Computed values

Compound	Symmetry	System	Method	IP [eV]
RbNaO	P4/nmm	(100) surface, 10.1 Å film	PBEsol	2.37